First-principles data

CuAu-I ordered InGaAs2 in P-4m2, Sn on In's site next to a vacancy of As, In and Ga in alternate (001) planes (the real alloy is mostly random), charge 0, atom: As with 2 Ga at 2.49 to 2.50 Å, 1 In at 2.65 Å and 1 Sn at 2.73 Å, 2.7 Å from the defect
functional: PBEsol ΔSCF on r2SCAN geometries
remark: such values missed their lab check; one k-point can split like atoms by about 0.3 eV
core-level As 3d binding-energy shift (relative to the perfect crystal): 0.05 eV